With rev-vdW-DF2, we obtain for Al(CH₂CHCH₂)(CH₃) on Al/Ni-terminated NiAl(110) a shortest Al–Ni bond length between adsorbate and surface of 2.44 Å, a nearest-neighbour distance from adsorbate Al to surface Al of 2.89 Å, a shortest C–Al bond length between adsorbate and surface of 2.35 Å, a largest C-C bond length inside the adsorbate of 1.43 Å and a longest Al-C bond length in the adsorbate of 2.09 Å.